Simulation summary

Q: What does DFT (PBEsol) give for the orthorhombic BaSrBi(010) surface [Imm2, No. 44] (5.3 Å film)?
A: The WF is 2.06 eV.

Q: What does r2SCAN meta-GGA give for Hf2NbTaTiC5 [Imm2]?
A: The density of states N(E) averaged over approximately EF ± 0.4 eV is 0.241 states/eV per atom and the formation energy referenced to the Imm2 phases of Hf2NbTi2C5 and Hf2NbTa2C5 is -20.94 meV/atom.

Task: estimate the PW91 result for the fluorite-type platinum dialuminide(111) surface (13.6 Å film) (remark: doubtful).
Answer: density of states N(E) averaged over approximately EF ± 0.2 eV 0.444 states/eV per atom

Q: What does rSCAN give for the orthorhombic AlGa2P3(100) surface [Cmc21, No. 36] (5.8 Å film)?
A: The electron affinity χ is 4.55 eV.

Task: estimate the PBEsol+D3(BJ) result for the orthorhombic antimony sesquioxide(001) surface [Pccn, No. 56] (8.1 Å film).
Answer: electron affinity χ 3.60 eV

Task: estimate the BLYP result for the rhombohedral AuAg3(11-20) surface [R-3m, No. 166] (8.6 Å film) (remark: doubtful).
Answer: density of states N(E) averaged over approximately EF ± 0.2 eV 0.292 states/eV per atom

Q: What does DFT (PBE) give for a neutral titanium antisite on the aluminum site (site 4 of 5) in trigonal TiMoAl10 [P312, No. 149] (36-atom cell, from the pure elements)?
A: The defect formation energy is -0.75 eV.

Q: What does RPBE give for triclinic Ta4Nb2CN2 [P1, No. 1] (remark: doubtful: it includes the strain energy of another functional's geometry)?
A: The formation energy is -0.75 eV/atom.